| formula | symmetry | method | calculated least direct gap [eV] | density [g/cm³] | energy above competing phases [meV/atom] |
|---|---|---|---|---|---|
| Li$_{5}$Al$_{3}$Si$_{2}$P$_{2}$ | I-4m2 | HSE06 | 1.03 | 1.95 | 9 |